Calculated properties

At the HSE06 level, the Sc_Mg–Ga_Mg complex in rocksalt magnesium oxide (charge -1, spin 1/2, about C2v symmetry, nucleus: Mg with 6 O at 2.09 to 2.16 Å, 2.88 Å from the atom with the most spin, mean of 4 alike) (remark: the isotropic part lacks core polarization) shows an isotropic hyperfine constant a(²⁵Mg) of -1.23 MHz and a ²⁵Mg axial hyperfine parameter b (A∥ = a + 2b) of -0.43 MHz.

At the r2SCAN on HSE06 geometries level, the Mg_Al–Ca_Al complex in alpha-alumina [R-3c] (charge -1, spin 1/2, about C1 symmetry, nucleus: Mg with 6 O at 1.91 to 2.21 Å, part of the defect, 1.99 Å from the atom with the most spin) (remark: the isotropic part lacks core polarization) shows an isotropic hyperfine constant a(²⁵Mg) of 2.65 MHz and a ²⁵Mg axial hyperfine parameter b (A∥ = a + 2b) of 0.14 MHz.

According to DD-PBE0 on HSE06 geometries, Mg on Al's site next to interstitial H in wurtzite AlN [P63mc] (charge +1, spin 1/2, about Cs symmetry, nucleus: Mg with 4 N at 1.98 to 2.23 Å, part of the defect, 2.23 Å from the atom with the most spin) (remark: the isotropic part lacks core polarization) has an isotropic hyperfine constant a(²⁵Mg) of 10.6 MHz and a ²⁵Mg axial hyperfine parameter b (A∥ = a + 2b) of -1.85 MHz.